First-principles data

- Sc2HfO5 in C2/m: r²SCAN net magnetic moment μ 0.00 μ_B/atom
- Hf₃S in Cmcm, #63: Eliashberg theory (on r2SCAN's linear response, with PBEsol's spin-orbit correction) ξ0 (clean limit, r2SCAN + any SOC correction) 129 nm, λep⟨(ħω)²⟩ in r²SCAN, including any correction for spin–orbit coupling 145 meV², α²F-weighted log-average phonon energy from r2SCAN, including any correction for SOC 10.3 meV